Calculated properties

| crystal | space group | functional | shortest distance from Os to its first shell of neighbours [Å] | longest distance from Os to its first shell of neighbours [Å] |
|---|---|---|---|---|
| OsTlOCl4 | C2/m | r2SCAN+rVV10 | 1.841 | 1.841 |